Task: estimate the DFT-LDA result for ordered AlAs0.25Sb0.75 (No. 160).
Answer: lowest zone-center optical phonon frequency (negative if imaginary) 28.85 cm-1

Task: estimate the GFN1-xTB (tight binding) result for ordered Ga0.75Al0.25As (No. 8) (biaxial ε∥ = -1%, (001) plane).
Answer: lowest zone-center optical phonon frequency (negative if imaginary) 42.63 cm-1

Q: What does DFT (PBE) give for L12 PtFe3 (Pm-3m)?
A: The lowest zone-center optical phonon frequency (negative if imaginary) is 127.6 cm-1.

Task: estimate the DFT (PBEsol) result for a nanosheet of lead monoselenide.
Answer: lowest zone-center optical phonon frequency (negative if imaginary) 36.77 cm-1